formula & space group & functional & minimum center-to-center spacing of two waveguides at a wavelength of 532 nm [nm] \\
\hline
LiCaMgAsTe & P3m1 & MPB, on r2SCAN with the gap of HSE06 & 481 \\
Ba2PbTi4SnO12 & Pmm2 & MPB, on r2SCAN with the gap of HSE06 & 622 \\